Computed values

r2SCAN run on YNiGa₄ (space group #63) finished: permittivity at 633 nm (ε1) = -3.6, permittivity at 633 nm (ε2) = 27
r2SCAN run on Sr₃Cu₂Ga₄ (space group #12) finished: interband ε2 (3 eV) = 8.3, interband ε2 (5 eV) = 4.2
r2SCAN run on Na₂CeF₆ (space group #150) finished: electrons per atom (filled shells, Ce 5d) = 1.2, band centre from the valence band top (filled shells, Ce 5d) = -2.36 eV, electrons per atom (filled shells, Ce 4f) = 0.7, band centre from the valence band top (filled shells, Ce 4f) = -1.35 eV, electrons per atom (filled shells, F 2p) = 5.5, band centre from the valence band top (filled shells, F 2p) = -1.21 eV
r2SCAN run on TmZnSn₂ (space group #129) finished: elastic constant (C11) = 118 GPa, elastic constant (C12) = 58.0 GPa, elastic constant (C13) = 46.5 GPa, elastic constant (C33) = 96.2 GPa, elastic constant (C44) = 28.7 GPa, elastic constant (C66) = 54.1 GPa
r²SCAN+rVV10 run on Rb₈HBr₃Cl₄ (space group #166) finished: quadrupole coupling size (Br) = 6.45 MHz, highest NQR line (Br) = 3.23 MHz
r²SCAN+rVV10 shifted to the HSE06 gap run on RbSnS₄ (space group #14) finished: refractive index at long wavelengths = 2.25, electronic permittivity = 5.06, refractive index at 589 nm = 2.40, birefringence at long wavelengths = 0.211, birefringence at 589 nm = 0.263, onset of direct absorption at 1 per μm = 2.59 eV
r²SCAN shifted to the HSE06 gap with spin–orbit coupling run on Rb₂NaGaBi₂ (space group #72) finished: refractive index at 589 nm (along a) = 2.82, refractive index at 589 nm (along b) = 3.16, refractive index at 589 nm (along c) = 3.52
r²SCAN+rVV10 run on Pt₃Se₄ (space group #166) finished: mean Bader charge (Pt) = 0.03 e, mean Bader charge (Se) = -0.02 e
r2SCAN run on Mg₃Bi (space group #221) finished: wavelength (dip in reflectance) = 500 nm, reflectance (dip in reflectance) = 57 %
r2SCAN run on LiSc2TaO6 (space group R3) finished: electron mass (in the ab plane) = 4.6 m_e, electron mass (along c) = 3.8 m_e
r2SCAN run on LaZrAu₂Ga₂ (space group #187) finished: field gradient Vzz (La) = -8.26 ×10²¹ V/m², field gradient's asymmetry (La) = 0.00, quadrupole coupling size (La) = 41.2 MHz, highest NQR line (La) = 8.82 MHz, field gradient Vzz (Zr) = 0.03 ×10²¹ V/m², field gradient Vzz (Ga) = 6.61 ×10²¹ V/m²
r2SCAN run on Sr₂LaPtO₆ (space group #225) finished: interband ε2 (3 eV) = 0.09, interband ε2 (5 eV) = 7.0
r2SCAN run on Mg₃NiAl₃Ge₂ (space group #189) finished: colour CIELAB (L*) = 83, colour CIELAB (a*) = 3, colour CIELAB (b*) = 4, colour CIELAB (C*) = 5
HSE06 run on TiVS₂ (space group #51) finished: theoretical band gap = 0.7 eV
r2SCAN run on Pd2Pt8Zn (space group C2/m) finished: field gradient Vzz (Pd) = 0.97 ×10²¹ V/m², field gradient's asymmetry (Pd) = 0.21, quadrupole coupling size (Pd) = 15.4 MHz, highest NQR line (Pd) = 4.59 MHz, field gradient Vzz (Zn) = -1.10 ×10²¹ V/m², field gradient's asymmetry (Zn) = 0.06
r2SCAN run on Au4Al (space group I4/m) finished: theoretical band gap = 0.0 eV [expt.: Au4Al (cubic): band gap 0 eV (metallic, no gap)]
r2SCAN run on AgPN₂ (space group #122) finished: mean Bader basin volume (Ag) = 15.9 Å³, mean Bader basin volume (P) = 3.3 Å³, mean Bader basin volume (N) = 12.4 Å³
r2SCAN run on K2Np3TiO12 (space group R-3m) finished: electron mass (in the ab plane) = 2.5 m_e
r²SCAN+rVV10 run on (H₃O)VF₆ (space group #2) finished: field gradient Vzz (V) = -0.33 ×10²¹ V/m², field gradient's asymmetry (V) = 0.29, quadrupole coupling size (V) = 0.413 MHz, highest NQR line (V) = 0.088 MHz, field gradient Vzz (O) = -15.0 ×10²¹ V/m², field gradient's asymmetry (O) = 0.03
r2SCAN run on ZnVAsO₆ (space group #163) finished: bulk modulus = 161 GPa
r2SCAN run on SrIr2P2 (space group C2/c) finished: theoretical band gap = 0.0 eV
r2SCAN run on ScNiPdGa (space group #216) (remark: metallic, and in good metals electrons carry most of the heat) finished: bulk over shear modulus = 3.65, longitudinal sound speed = 4.97 km/s, transverse sound speed = 2.23 km/s, mean sound speed = 2.51 km/s, Debye temperature = 305 K, minimum lattice thermal conductivity = 0.87 W/(m K)
r2SCAN run on Y₂Mg₃Cu₂ (space group #12) finished: elastic constant (C44) = 46.1 GPa, elastic constant (C55) = 27.2 GPa, elastic constant (C66) = 27.6 GPa, elastic constant (C15) = 6.2 GPa, elastic constant (C25) = 0.0 GPa, elastic constant (C35) = -0.1 GPa
HSE06 run on Hg3USe2Cl6 (space group C2/m) finished: theoretical least direct gap = 2.47 eV